First-principles data

Task: estimate the r2SCAN+rVV10 result for orthorhombic BaHKO$_2$ (space group Cmcm).
Answer: exfoliation energy 20.8 meV/Å²

Q: What does r2SCAN+rVV10, against HSE06's band edges give for Sn on Sb's site in SbBr3 (space group Pnma)?
A: The defect's deepest level, from the nearer band edge is 1.40 eV, the defect's donor level, below the conduction-band bottom is 2.46 eV and the dopant acceptor level above the valence-band top is 1.40 eV.

Q: What does PBE0 give for triclinic AlGeO$_{28}$Si$_7$Y$_7$ (space group P1)?
A: The calculated band gap is 6.43 eV.

Q: What does the study of a defect (r2SCAN+rVV10, along one configuration coordinate) give for Te on I's site in LuCuI4 (space group Pc) (remark: relaxed again to a b axis 10% shorter than its try's)?
A: The room-temperature width of the acceptor's emission band is 0.31 eV and the defect's Huang-Rhys factor is 24.4.

Task: estimate the r2SCAN+rVV10 result for the (111) facet of geversite (PtSb$_2$).
Answer: surface energy 1.34 J/m2

Q: What does r²SCAN give for the (113) facet of tetragonal Be$_2$Ni$_5$Ta (space group P4/mmm) (no spin)?
A: The surface energy is 2.42 J/m2.

Task: estimate the r²SCAN result for HfSn2O4 (space group P42/mbc).
Answer: calculated least direct gap 2.23 eV and calculated band gap with spin-orbit coupling 2.21 eV

Q: What does PBEsol give for the (010) facet of orthorhombic Al$_6$GeTi$_3$ (space group Cmmm)?
A: The surface energy is 1.46 J/m2.

Q: What does r²SCAN give for monoclinic Al$_6$In$_5$O$_{18}$Sc (space group Cm)?
A: The density is 5.06 g/cm³, the energy above competing phases is 39 meV/atom and the cohesive energy is 5.66 eV/atom.

Task: estimate the r²SCAN result for monoclinic AgGe$_{23}$O$_{47}$ (space group Pm) (remark: the magnetic order is undecided).
Answer: largest atomic moment 0.50 μB, magnetisation 0.02 T and lead of parallel spins over the best other order 0.0 meV per magnetic atom

Task: estimate the r²SCAN result for Ca4EuO(BO3)3 (space group Cm).
Answer: formation energy -3.13 eV/atom

Q: What does r2SCAN+rVV10 give for monoclinic Ge$_3$Mo$_2$O$_{12}$ (space group C2/c)?
A: The net magnetic moment is 0.00 μB/atom.

Q: What does r²SCAN give for cubic Ba$_4$O$_{19}$Sb$_6$ (space group Pn$\bar{3}$)?
A: The net magnetic moment is 0.00 μB/atom.

Q: What does r2SCAN+U give for rhombohedral O$_{14}$P$_3$Ti$_2$V (space group R$\bar{3}$)?
A: The density is 2.79 g/cm³ and the energy above competing phases is 42 meV/atom.

Task: estimate the r2SCAN+U result for monoclinic AlMnO$_{16}$TaTi$_5$ (space group P2).
Answer: density 5.20 g/cm³ and energy above competing phases 26 meV/atom

Task: estimate the r2SCAN with independent particles and HSE06's gap, at 589 nm result for Gd8Si4O19 (space group P1) (gap: HSE06, wavelength: 589, thickness: 500).
Answer: refractive index at 589 nm, if that lies below the direct gap 1.93 and birefringence at 589 nm, if that lies below the direct gap 0.040

Task: estimate the r²SCAN result for orthorhombic AlHf$_3$N (space group Cmcm).
Answer: density 11.52 g/cm³, energy above competing phases -35 meV/atom, cohesive energy 6.55 eV/atom and states at Fermi level 0.46 per eV per atom
Measurements on AlHf3N (phase not stated) find a density of 11.2 g/cm³ (ceramic).

Task: estimate the r²SCAN result for orthorhombic Sc$_5$Si$_4$ (space group Pnma).
Answer: formation energy -0.82 eV/atom

Task: estimate the HSE06 result for tetragonal Ag$_4$Cd$_2$PbS$_8$Sn (space group P$\bar{4}$).
Answer: calculated band gap with spin-orbit coupling 0.90 eV

Task: estimate the r²SCAN result for a neutral N vacancy in Ti3ON3 (space group I-43m).
Answer: change of the net moment by a vacancy 0.00 μB

Task: estimate the r2SCAN+U result for Mg3W2O8(O2) (space group C2/c).
Answer: net magnetic moment 0.00 μB/atom

Task: estimate the r2SCAN+rVV10 result for orthorhombic O$_4$SeZn (space group Pnma).
Answer: net magnetic moment 0.00 μB/atom

Q: What does r²SCAN give for SnCl2F2 (space group I41/a)?
A: The bulk modulus is 6 GPa.

Task: estimate the HSE06 result for orthorhombic GdNbO$_{48}$Sn$_{22}$ (space group Cmm2).
Answer: calculated band gap 3.04 eV